DFT results

## TiPt<sub>8</sub>/GaSb(110) Schottky junction
r²SCAN with HSE06 band edges results
remark: this method failed its lab check
n-SBH: 0.52 eV
p-SBH: 0.01 eV

## Ni<sub>3</sub>Sn<sub>4</sub>(001) on top of MgI<sub>2</sub>(0001)
r²SCAN+rVV10 with HSE06 band edges results
remark: this method failed a lab check: a barrier's change between two metals on one substrate
n-SBH: 1.31 eV
p-SBH: 2.83 eV

## HoRh(110) on top of Cu<sub>3</sub>TaSe<sub>4</sub>(110)
r²SCAN+rVV10 with HSE06 band edges results
remark: this method failed a lab check: a barrier's change between two metals on one substrate; 4f levels left out
n-SBH: 0.74 eV
p-SBH: 1.65 eV

## CaGe/AlGaAs<sub>2</sub>(001) Schottky junction
r²SCAN with HSE06 band edges results
remark: this method failed its lab check
n-SBH: 0.46 eV
p-SBH: 1.28 eV

## a-B<sub>0.7</sub>Ca<sub>0.3</sub>O<sub>1.35</sub>/4H-SiC
r²SCAN with hybrid band edges results
remark: a learned potential made the glass; this method failed a lab check: barrier for electrons
electron tunneling barrier: 1.731 eV

## MgB<sub>2</sub>(10-10) on top of Zr<sub>3</sub>GeO<sub>8</sub>(101)
r²SCAN+rVV10 with HSE06 band edges results
remark: this method failed a lab check: a barrier's change between two metals on one substrate
n-SBH: 1.40 eV
p-SBH: 4.31 eV

## Pd<sub>3</sub>B/InP(001) Schottky junction
r²SCAN with HSE06 band edges results
remark: this method failed its lab check
n-SBH: 0.42 eV
p-SBH: 0.91 eV

## tetragonal MoO<sub>2</sub>(100) on top of Cr<sub>2</sub>O<sub>3</sub>(01-12)
r²SCAN+rVV10 with HSE06 band edges results
remark: this method failed a lab check: a barrier's change between two metals on one substrate
n-SBH: 1.72 eV
p-SBH: 2.82 eV

## Ti<sub>3</sub>Ge(100) on top of AlInN<sub>2</sub>(010) [wurtzite (10-10)]
r²SCAN+rVV10 with HSE06 band edges results
remark: this method failed a lab check: a barrier's change between two metals on one substrate
n-SBH: 0.67 eV
p-SBH: 1.84 eV

## monolayer MoS2 on Y(10-10)
r²SCAN+rVV10 with HSE06 band edges results
remark: this method failed a lab check: a barrier's change between two contacts, against spectra
n-SBH: 0.639 eV
p-SBH: 1.438 eV

## VPd<sub>3</sub>/AlGaN<sub>2</sub>(0001) Schottky junction
r²SCAN with HSE06 band edges results
remark: this method failed its lab check
n-SBH: 1.85 eV
p-SBH: 2.34 eV

## TiSi/Si(001) Schottky junction, with segregated O
r²SCAN with HSE06 band edges results
remark: this method failed its lab check
n-SBH: 0.47 eV
p-SBH: 0.65 eV

## Pt(001) in contact with HfO<sub>2</sub>(111) (baddeleyite type)
r²SCAN+rVV10 with HSE06 band edges results
n-SBH: 2.59 eV
experiment: Pt on HfO2: Schottky barrier for electrons 3.3 eV (film, from band gap minus valence band offset, XPS)

## Ir(111) in contact with GeO<sub>2</sub>(0001) (quartz type)
r²SCAN+rVV10 with HSE06 band edges results
n-SBH: 0.93 eV

## CuAl<sub>2</sub>/GaN(000-1) Schottky junction
r²SCAN with HSE06 band edges results
remark: this method failed its lab check
n-SBH: 0.40 eV
p-SBH: 2.75 eV

## HfSiS contact to single-layer HfSe<sub>2</sub>
r²SCAN+rVV10 with HSE06 band edges results
remark: this method failed a lab check: a barrier's change between two contacts, against spectra
n-SBH: 0.251 eV
p-SBH: 0.885 eV

## interface of ErAs(001) on GaAs(001), ending in As
HSE06 results
remark: an idealized interface; the same calculation in r2SCAN failed its lab check on Si and Ge
Schottky barrier height for electrons, φ<sub>Bn</sub>: 1.33 eV
Schottky barrier height to p-type material, φ<sub>Bp</sub>: 0.02 eV

## YB<sub>2</sub>/InGaAs<sub>2</sub>(110) Schottky junction
r²SCAN with HSE06 band edges results
remark: this method failed its lab check
n-SBH: -0.08 eV
p-SBH: 0.60 eV

## Ta<sub>2</sub>C(0001) on top of Be<sub>2</sub>C(111)
r²SCAN+rVV10 with HSE06 band edges results
remark: this method failed a lab check: a barrier's change between two metals on one substrate
n-SBH: 1.23 eV
p-SBH: 0.68 eV

## PtBi<sub>2</sub>/AlN(0001) Schottky junction
r²SCAN with HSE06 band edges results
remark: this method failed its lab check
n-SBH: 2.80 eV
p-SBH: 2.80 eV

## ZrCr2 on InP(001)
r²SCAN with HSE06 band edges results
remark: this method failed its lab check
n-SBH: 0.22 eV
p-SBH: 1.12 eV

## Fm-3m Ir(100) on P63mc GaN(11-20)
r²SCAN+rVV10 with HSE06 band edges results
remark: this method failed a lab check: a barrier's change between two metals on one substrate
n-SBH: 1.49 eV
p-SBH: 1.71 eV
experiment: Ir on GaN: Schottky barrier for electrons 0.69 eV

## ThP(100) on top of AlInAs<sub>2</sub>(001) [zincblende (100)]
r²SCAN+rVV10 with HSE06 band edges results
remark: this method failed a lab check: a barrier's change between two metals on one substrate
n-SBH: 0.50 eV
p-SBH: 0.90 eV

## a-B<sub>0.7</sub>Ga<sub>0.3</sub>O<sub>1.29</sub>N<sub>0.14</sub>/GaAs
r²SCAN with hybrid band edges results
remark: a learned potential made the glass; this method failed its lab check
electron tunneling barrier: 2.097 eV
hole tunneling barrier: 3.828 eV

## Ba(110) in contact with rock salt-structured KCl(001)
r²SCAN+rVV10 with HSE06 band edges results
n-SBH: 0.63 eV

## Os(0001) contact to single-layer MoSSe (S side down)
r²SCAN+rVV10 with HSE06 band edges results
remark: this method failed a lab check: a barrier's change between two contacts, against spectra
n-SBH: 0.684 eV
p-SBH: 1.263 eV

## NbAs<sub>2</sub>(001) on top of Y<sub>3</sub>TaO<sub>7</sub>(110)
r²SCAN+rVV10 with HSE06 band edges results
remark: this method failed a lab check: a barrier's change between two metals on one substrate
n-SBH: 1.18 eV
p-SBH: 3.88 eV

## Pm-3m ErMg(100) on R-3m LaCuO2(01-12)
r²SCAN+rVV10 with HSE06 band edges results
remark: this method failed a lab check: a barrier's change between two metals on one substrate; 4f levels left out
n-SBH: 0.51 eV
p-SBH: 3.30 eV

## ZrNi3 on ZnO(10-10)
r²SCAN with HSE06 band edges results
remark: this method failed its lab check
n-SBH: -0.22 eV
p-SBH: 2.72 eV

## Ru<sub>2</sub>Si/ZnTe(110) Schottky junction
r²SCAN with HSE06 band edges results
remark: this method failed a lab check: a barrier's change between two contacts on one III–V crystal; this method failed a lab check: a barrier's change between two nitrides or other such compounds on Si or Ge
n-SBH: 1.13 eV
p-SBH: 0.83 eV

## Be/diamond(110) Schottky junction
r²SCAN with HSE06 band edges results
remark: this method failed its lab check
n-SBH: 4.26 eV
p-SBH: 1.04 eV

## a-Ga<sub>0.9</sub>Si<sub>0.1</sub>O<sub>1.55</sub>/single-layer MoS<sub>2</sub>
r²SCAN with hybrid band edges results
remark: a learned potential made the glass; this method failed its lab check
electron tunneling barrier: 0.382 eV
hole tunneling barrier: 2.694 eV